Computed values

[PW6B95-D3(BJ)//ωB97X-D3(BJ)] product complex for the gas-phase ligand-exchange reaction AlF₃ + AlH(CH₃)₂ → AlHF₂ + Al(CH₃)₂F, singlet (remark: not checked against measurements): H − H(separated reactants) at 298 K = -222.4 kJ/mol
[PW6B95-D3(BJ)//ωB97X-D3(BJ)] reactant-side complex (C₆H₅NH₂ + SiCl(OSiH₃)₃ → HCl + Si(OSiH₃)₃(NHC₆H₅), gas phase), singlet; second reactant: a molecular model of a chloride; surface modeled: silica (remark: not checked against measurements): H − H(separated reactants) at 298 K = -32.0 kJ/mol
[ωB97M-V//ωB97X-D3(BJ)] reactant complex of the gas-phase reaction Si(OCH3)3(CH2CH2CH3) + cyclo[NHSiH2NHSiH2] → Si(OCH3)2(CH2CH2CH3)(cyclo[NSiH2NHSiH2]) + CH3OH, singlet; second reactant: a molecular model of a silazane ring of two Si; surface modeled: silicon nitride (remark: not checked against measurements; a structure keeps a stray imaginary mode): H − H(separated reactants) at 298 K = -30.5 kJ/mol
[PBE0-D3(BJ)//ωB97X-D3(BJ)] the product complex of the gas-phase reaction MoO2Br2 + SiH(NH2)3 → MoH(O)2Br + SiBr(NH2)3, singlet; second reactant: a molecular model of a hydride on nitride; surface modeled: silicon nitride (remark: not checked against measurements): H − H(separated reactants) at 298 K = -83.3 kJ/mol
[PBE0-D3(BJ)//ωB97X-D3(BJ)] pre-reactive complex for gas-phase ligand exchange between Ta(CH₃)₃Cl₂ and AlH₃ to form TaH(CH₃)₃Cl and AlH₂Cl, singlet (remark: not checked against measurements): H − H(separated reactants) at 298 K = -75.7 kJ/mol
[PBE0-D3(BJ)//ωB97X-D3(BJ)] product complex for the gas-phase ligand-exchange reaction IrF₆ + Al(C₂H₅)₃ → Ir(C₂H₅)F₅ + Al(C₂H₅)₂F, quartet (remark: not checked against measurements; strong spin-orbit coupling is left out): H − H(separated reactants) at 298 K = -538.7 kJ/mol
[PW6B95-D3(BJ)//ωB97X-D3(BJ)] initial complex formed by MoCl₄ and SiHCl₃ en route to Mo(SiCl₃)Cl₃ and HCl via gas-phase silylation, triplet (remark: not checked against measurements): H − H(separated reactants) at 298 K = -13.9 kJ/mol
[ωB97M-V//ωB97X-D3(BJ)] an intermediate of the gas-phase ligand exchange Mo(CH2CHCH2)Cp(CO)2 + AlH3 → MoHCp(CO)2 + AlH2(CH2CHCH2), singlet, with both the old and the new bonds (remark: not checked against measurements): H − H(separated reactants) at 298 K = -46.6 kJ/mol
[r2SCAN-D4//ωB97X-D3(BJ)] post-reaction complex of the abstraction Nb(CH₃)₃Cl₂ + H → Nb(CH₃)₃Cl + HCl in the gas phase, doublet (remark: not checked against measurements): H − H(separated reactants) at 298 K = -33.5 kJ/mol
[ωB97M-V//ωB97X-D3(BJ)] reactant complex (RC) for the abstraction WOF₄(g) + H(g) → WOF₃(g) + HF(g), doublet (remark: not checked against measurements; strong spin-orbit coupling is left out): H − H(separated reactants) at 298 K = 0.8 kJ/mol
[ωB97M-V//ωB97X-D3(BJ)] the reactant complex of the gas-phase reaction Ru(tmm)(CO)2 + Si(OH)3(Si(OH)3) → Ru(Si(OH)3)2(tmm)(CO)2, singlet; second reactant: a molecular model of an oxygen vacancy, which is an Si-Si bond; surface modeled: silica; tmm: trimethylenemethane (remark: not checked against measurements): H − H(separated reactants) at 298 K = -92.4 kJ/mol
[r2SCAN-D4//ωB97X-D3(BJ)] reactant complex of the gas-phase oxidative addition Ir(EtCp) + HCl → IrH(EtCp)Cl, triplet (remark: not checked against measurements; strong spin-orbit coupling is left out): H − H(separated reactants) at 298 K = -88.0 kJ/mol